Computed values

- ZrBiSbO₆ [P3̄1c]: r2SCAN Bader partial charge averaged over Bi sites 2.10 e, Bader partial charge averaged over Zr sites 2.68 e, Bader partial charge averaged over Sb sites 3.05 e, Bader partial charge averaged over O sites -1.30 e
- Cu₂EuBaSb₂ [P3̄m1]: r2SCAN+rVV10 Bader partial charge averaged over Ba sites 1.28 e, Bader partial charge averaged over Eu sites 1.35 e, Bader partial charge averaged over Cu sites -0.25 e, Bader partial charge averaged over Sb sites -1.06 e
- VMg₃₀BiO₃₂ [P4/mmm]: r2SCAN+U Bader partial charge averaged over Bi sites 1.25 e, Bader partial charge averaged over Mg sites 1.74 e, Bader partial charge averaged over V sites 1.44 e, Bader partial charge averaged over O sites -1.72 e
- Al₂PtPd₈ [C2/m]: r2SCAN Bader partial charge averaged over Pd sites -0.46 e, Bader partial charge averaged over Pt sites -0.28 e, Bader partial charge averaged over Al sites 1.97 e
- Pt₂TiHf₃N [Immm]: r2SCAN Bader partial charge averaged over Hf sites 1.81 e, Bader partial charge averaged over Ti sites 1.54 e, Bader partial charge averaged over Pt sites -2.53 e, Bader partial charge averaged over N sites -1.92 e
- GdLaO₂ [R3̄m]: r2SCAN Bader partial charge averaged over La sites 1.07 e, Bader partial charge averaged over Gd sites 1.85 e, Bader partial charge averaged over O sites -1.46 e
- NH₄NaSO₄·2H₂O [P2₁2₁2₁]: r2SCAN+rVV10 Bader partial charge averaged over Na sites 0.90 e, Bader partial charge averaged over N sites -1.20 e, Bader partial charge averaged over H sites 0.57 e, Bader partial charge averaged over S sites 4.07 e, Bader partial charge averaged over O sites -1.38 e
- Sn₃Ir₄La₂Sb [P4̄m2]: r2SCAN Bader partial charge averaged over La sites 1.65 e, Bader partial charge averaged over Ir sites -1.28 e, Bader partial charge averaged over Sn sites 0.51 e, Bader partial charge averaged over Sb sites 0.30 e
- SnFeAc₂O₆ [P2₁/c]: r2SCAN+U Bader partial charge averaged over Fe sites 1.46 e, Bader partial charge averaged over Ac sites 2.28 e, Bader partial charge averaged over Sn sites 2.50 e, Bader partial charge averaged over O sites -1.42 e
- C₁₃H₁₈ClNO [P1̄]: r2SCAN+rVV10 Bader partial charge averaged over C sites 0.13 e, Bader partial charge averaged over H sites 0.03 e, Bader partial charge averaged over O sites -1.23 e, Bader partial charge averaged over N sites -1.02 e, Bader partial charge averaged over Cl sites 0.04 e
- PtP₂O₇ (platinum pyrophosphate) [P2₁/c]: r2SCAN Bader partial charge averaged over Pt sites 1.86 e, Bader partial charge averaged over P sites 3.88 e, Bader partial charge averaged over O sites -1.37 e
- Rh₄MgLa₂Ge₃ [P4̄m2]: r2SCAN Bader partial charge averaged over La sites 1.57 e, Bader partial charge averaged over Mg sites 1.53 e, Bader partial charge averaged over Rh sites -1.05 e, Bader partial charge averaged over Ge sites -0.16 e
- MoVNb [Imma]: r2SCAN Bader partial charge averaged over Nb sites 0.73 e, Bader partial charge averaged over V sites 0.30 e, Bader partial charge averaged over Mo sites -1.03 e
- Tl₅At₂Br₃ [C2/m]: r2SCAN+rVV10 Bader partial charge averaged over Tl sites 0.61 e, Bader partial charge averaged over At sites -0.53 e, Bader partial charge averaged over Br sites -0.66 e
- ZrSc₂N [Immm]: r2SCAN Bader partial charge averaged over Sc sites 1.25 e, Bader partial charge averaged over Zr sites -0.40 e, Bader partial charge averaged over N sites -2.10 e
- Cs₂ReCl₆ (cesium hexachlororhenate) [Fm3̄m]: r2SCAN+rVV10 Bader partial charge averaged over Cs sites 0.88 e, Bader partial charge averaged over Re sites 1.82 e, Bader partial charge averaged over Cl sites -0.60 e
- FrLiSnF6 [P312]: r2SCAN Bader partial charge averaged over Fr sites 0.97 e, Bader partial charge averaged over Li sites 0.92 e, Bader partial charge averaged over Sn sites 2.82 e, Bader partial charge averaged over F sites -0.79 e
- NpInO₄ [Cmmm]: r2SCAN+U Bader partial charge averaged over In sites 2.03 e, Bader partial charge averaged over Np sites 2.74 e, Bader partial charge averaged over O sites -1.19 e
- La₄GeAsI₂ [P2/m]: r2SCAN+rVV10 Bader partial charge averaged over La sites 1.42 e, Bader partial charge averaged over Ge sites -2.03 e, Bader partial charge averaged over As sites -1.90 e, Bader partial charge averaged over I sites -0.89 e
- Sn₇Pt₂Ca₃ [Cmmm]: r2SCAN Bader partial charge averaged over Ca sites 1.41 e, Bader partial charge averaged over Pt sites -1.46 e, Bader partial charge averaged over Sn sites -0.19 e
- CoCaO₃ [P1̄]: r2SCAN+U Bader partial charge averaged over Ca sites 1.64 e, Bader partial charge averaged over Co sites 1.61 e, Bader partial charge averaged over O sites -1.08 e
- RbAg2MnBr6 [P1]: r2SCAN+U+rVV10 Bader partial charge averaged over Rb sites 0.86 e, Bader partial charge averaged over Ag sites 0.60 e, Bader partial charge averaged over Mn sites 1.34 e, Bader partial charge averaged over Br sites -0.57 e
- Zn₃Pt₂ [Fdd2]: r2SCAN Bader partial charge averaged over Pt sites -0.78 e, Bader partial charge averaged over Zn sites 0.52 e
- NiFeTi₂ [P4/mmm]: r2SCAN Bader partial charge averaged over Ti sites 1.28 e, Bader partial charge averaged over Fe sites -1.19 e, Bader partial charge averaged over Ni sites -1.37 e